Computed values

With DD-RSH-CAM, we obtain for an In atom occupying a Si lattice site in tetragonal ZrSiO4 (zirconium silicate) (I41/amd) (remark: the carriers may be the host's own; a charge may not be stable; this method missed its lab check) a triple donor level (2+/3+) above Ev of 1.07 eV, a triple donor level (2+/3+) below Ec of 6.93 eV, a transition level (3−/−) above Ev of 7.26 eV and a transition level (3−/−) below Ec of 0.74 eV.